Simulation summary

| Crystal | Space group | Theory | Remark | Magnetic moment [μB/atom] |
|---|---|---|---|---|
| cubic KHg$_{2}$TaF$_{6}$ | Fm-3m | r²SCAN | - | 0.0 |
| TbNiSi2 | Cmcm | GGA-PBE | 4f moments left out | 0.0 |
| rhombohedral MgMn$_{2}$Cr$_{2}$Se$_{6}$ | R-3 | r²SCAN | - | 1.5 |
| monoclinic CaFe$_{2}$O$_{2}$S$_{2}$ | P2$_{1}$/c | r²SCAN | - | 0.0 |